Q: What does r2SCAN+rVV10 give for ZrFe3Co2 in Imm2 (remark: doubtful: the cell and its end members may not have kept one structure)?
A: The formation energy referenced to the F-43m phases of ZrCo5 and ZrFe5 is -41.65 meV per atom.